Calculated properties

crystal; system; theory; remark; result
amorphous SiO2 bearing 4.1 OH groups per square nanometer; "N atom (in C2H8NOSi; bonded to 2 C and Si) of the adsorbed product of the step O-SiH(NMe2)2* + H2O → O-SiH(NMe2)(OH)* + HNMe2 (earlier: SiH(NMe2)3 binds at O-H and loses NMe2 as HNMe2), surface coverage 0.69 nm⁻²"; PBEsol ΔSCF on r2SCAN+rVV10 geometries; "not checked against measurements; one small patch, and a learned potential made the glass; the surface is metastable, as it has a lower form; the product may have lower forms"; N 1s CLS (ref.: N bonded to 2 C and Si in SiH(NMe2)3 gas) 0.37 eV
the reaction MoO(NH)Cl2* → MoOCl2* + NH* on Mo/N-terminated β-Mo2N(001); -; RPBE//rev-vdW-DF2; this method puts whole depositions too far uphill; reaction energy relative to isolated adsorbed species, without coadsorbate interactions 0.50 eV
aqueous cleavage of the Si-O bond of Si(OH)2-O in the ring Si(OH)2O(Si(OH)2O)3 (a cluster model of SiO2) by H3PO4; plus 3 explicit H2O, etchant conc. 1 M, proceeding associatively on a path other than the lowest found; r2SCAN-D4/SMD//B3LYP-D4; this method missed its lab check; overall free-energy barrier ΔG‡ (25 °C, largest climb from the reactants or any earlier minimum) 74.8 kJ mol⁻¹
free-standing (001) slab of antipolar orthorhombic (Pbca) HfO2 with 6 cation layers; indexed in a 10.0 × 5.2 × 5.0 Å basis, double-sided HF adsorption, 2 per side per 52 Å² cell; r2SCAN+rVV10; "the same calculation in HSE06 missed its lab check; sensitive to the arrangement of H; the k-mesh can miss a band edge"; IP (bulk VBM, average of both sides) 8.36 eV